Computed values

compound	functional	remark	E$_m$ of the substitutional W–Ru vacancy pair along [1$\bar{1}$00] [eV]	E$_m$ of the substitutional W–Ru vacancy pair along [11$\bar{2}$$\bar{3}$] [eV]
W diffusion along the (11-22)[1-100] symmetric tilt grain boundary in hcp Ru	RPBE	the same calculation in r2SCAN missed its lab check	1.87	1.30